First-principles data

With DFT-r2SCAN, we obtain for a sheet of MoSe<sub>2</sub> an ionization energy of 5.6 eV.
With RPBE, we obtain for the (11-20) surface of LiGaTe2 in R3m (4.3 Å film) an ionization energy of 5.7 eV.
With DFT-PBE, we obtain for the (100) surface of In2AlP2As in Imm2 (6.2 Å film) an ionization energy of 5.3 eV.
With BLYP, we obtain for the (001) surface of GeSi2 in C2/c (12.9 Å film, hydrogen-capped) an ionization energy of 4.3 eV.